[r²SCAN] NaCeS2 (space group R-3m, #166): net magnetization = 0.25 Bohr magnetons per atom
[r²SCAN+U] FeOsO4 (space group I41md, #109): net magnetization = 0.00 Bohr magnetons per atom
[r²SCAN+rVV10] KNpH2F8 (space group P-1, #2): net magnetization = 0.17 Bohr magnetons per atom
[r²SCAN] NbMn4Zn (space group F-43m): net magnetization = 0.00 Bohr magnetons per atom
[r²SCAN] Fe2NiRh (space group Pmmm): net magnetization = 2.00 Bohr magnetons per atom
[r²SCAN] pyrochlore La2Ir2O7: net magnetization = 0.00 Bohr magnetons per atom
[r²SCAN+U] perovskite Mn2CrSbO6: net magnetization = 0.00 Bohr magnetons per atom
[r²SCAN] CsNpF6 (space group R-3, #148): net magnetization = 0.25 Bohr magnetons per atom
[r²SCAN+U] NiAsO2 (space group P1, #1): net magnetization = 0.00 Bohr magnetons per atom
[r²SCAN] Sc5Ga2Sb (space group I4/mcm): net magnetization = 0.26 Bohr magnetons per atom
[r²SCAN+U] Tl2NpF6 (space group P42/mnm, #136): net magnetization = 0.33 Bohr magnetons per atom
[r²SCAN] CoNi3Ir2 (space group Fddd, #70): net magnetization = 0.88 Bohr magnetons per atom
[r²SCAN] Sr6V9O2S22 (space group P-1, #2): net magnetization = 0.28 Bohr magnetons per atom
[r²SCAN] CrFe2Rh3 (space group Cmmm, #65): net magnetization = 1.51 Bohr magnetons per atom
[r²SCAN+rVV10] AgUBr6 (space group C2, #5): net magnetization = 0.00 Bohr magnetons per atom
[r²SCAN+U] Rb2AgCoO4 (space group Amm2): net magnetization = 0.00 Bohr magnetons per atom
[r²SCAN+U] CaLaFe2O6 (space group Pmn21): net magnetization = 0.90 Bohr magnetons per atom
[r²SCAN] MoCoIr2 (space group Cmcm): net magnetization = 0.00 Bohr magnetons per atom
[r²SCAN] Ag2Mn2TaS6 (space group C2/m, #12): net magnetization = 0.00 Bohr magnetons per atom
[r²SCAN+U+rVV10] Sr3Pb3Cu3O8Cl (space group Pm, #6): net magnetization = 0.00 Bohr magnetons per atom
[r²SCAN+rVV10] RbFeS2 (space group Immm): net magnetization = 0.00 Bohr magnetons per atom
[r²SCAN+U] Mg3FeAl8Si10O36 (space group C2): net magnetization = 0.07 Bohr magnetons per atom
[r²SCAN+U] CaMnTi8(PO4)12 (space group R-3): net magnetization = 0.07 Bohr magnetons per atom
[r²SCAN+rVV10] TlNpBr6 (space group C2/m, #12): net magnetization = 0.00 Bohr magnetons per atom